Simulation summary

Calculations on an In atom (bonded to 5 O; to 6 O without the defect; 3.28 Å from the defect) at interstitial H (charge -1; as H on metal; nearest metals Zn at 1.7 Å, In at 1.8 Å, Zn at 3.0 Å, In at 3.2 Å and In at 3.3 Å) in non-crystalline In-Zn oxide of metal composition In:Zn = 2:1 with r2SCAN meta-GGA (remark: not checked against measurements; a learned potential made the glass; usually not the lowest form at this charge; without the cell's charged background, about 0.2 eV higher per unit of positive charge; with the core hole its sign may differ) yield an initial-state chemical shift of the In 1s binding energy from its mean in the defect-free film of 0.05 eV and an initial-state contribution to the In 1s binding energy shift, referenced to the same atom with no defect present of -0.04 eV. Calculations on the initial uptake of Mo(CO)6 with no inhibitor on bare Mo(110) versus 4H-SiC(0001), with one OH on each top Si atom (partial pressure of the precursor: 10 Pa) with transition-state theory on rev-vdW-DF2//r²SCAN+rVV10 (no better than guessing on published processes) (remark: this method missed its lab check on sticking probabilities; first steps on ideal surfaces, not a film's selectivity; this approach missed its lab check on selectivity; uptake on Mo(110) may be too high) yield a log₁₀ of the uptake-rate ratio of Mo(110) to hydroxylated SiC at 150 °C of 18.9, a log₁₀ of the uptake-rate ratio of Mo(110) to hydroxylated SiC at 250 °C of 15.9 and a log₁₀ of the uptake-rate ratio of Mo(110) to hydroxylated SiC at 350 °C of 13.9. With ωB97X-D3(BJ), we obtain for gaseous SnCl4(NCMe)⁺ (doublet, cation of: (acetonitrile)tetrachlorotin) a charge on the Sn atom from Hirshfeld population analysis (HPA) of 0.63 e, an algebraically smallest Hirshfeld charge of an individual chlorine atom of -0.07 e, a most positive stockholder (Hirshfeld) charge of any Cl atom of 0.09 e, a Hirshfeld charge on the acetonitrile ligand of 0.38 e, a Hirshfeld atomic spin population of tin of 0.01 and a minimum Hirshfeld atomic spin population ρs(Cl) of 0.00. With rev-vdW-DF2, we obtain for the overall ALD reaction IrF₆(g) + 3 HCOOH(g) → Ir(s) + 3 CO₂(g) + 6 HF(g) (remark: this method missed its lab check, putting depositions too far uphill) an E_elec(products) − E_elec(reactants) of -5.94 eV, a ΔrG at 200 °C, pi = 1 bar for every gas of -9.29 eV, a ΔrG at 300 °C, pi = 1 bar for every gas of -9.94 eV and a ΔrG at 400 °C, pi = 1 bar for every gas of -10.60 eV. With r²SCAN with semicore states, we obtain for an In atom (bonded to 6 O at 2.11 to 2.28 Å) in non-crystalline In-Ga oxide of metal composition In:Ga = 1:1 (undefected host, quenched structure no. 1) (remark: such values missed their lab check, which had only other elements; a learned potential made the glass) a C_Q(¹¹⁵In) of 175 MHz. With transition-state theory on ωB97M-V//r²SCAN+rVV10, we obtain for HfCl4 adsorbed on a-SiO₂ (F coverage: 4.1 nm⁻²) (supercell area of 1.45 nm²) (remark: not checked against measurements; one patch of a glass that a learned potential made; the slab has a lower form) an Arrhenius activation energy Ea,des for desorption of the intact molecule, T = 250 °C of 0.55 eV, a log10 k_des (k_des in s⁻¹) for desorption of the intact molecule at 150 °C of 9.8, a log10 k_des (k_des in s⁻¹) for desorption of the intact molecule at 250 °C of 11.1, a log10 k_des (k_des in s⁻¹) for desorption of the intact molecule at 350 °C of 11.9 and a log10 k_des (k_des in s⁻¹) for desorption of the intact molecule at 450 °C of 12.5. With RPBE on r²SCAN geometries, we obtain for Li migration by the vacancy mechanism in ZrN in Fm-3m (on Zr's site, paired with a vacancy of Zr) (remark: the same calculation in r2SCAN missed its lab check) a diffusion activation energy at constant vacancy concentration of 3.15 eV. Calculations on the reaction SiH3CH3(g) → SiH3* + CH3* (dissociative adsorption) at two neighbouring rebonded atoms at a step's foot (bare Si and bare Si) on otherwise hydrogen-terminated Si(001) 2x1 surface with rebonded SB-type steps (surface supercell of 4.73 nm²) with r²SCAN+rVV10 (remark: not checked against measurements) yield an adsorption energy before reaction, E(adsorbed) − E(separated) of -0.30 eV and a reaction energy relative to the separated reactants of -2.50 eV.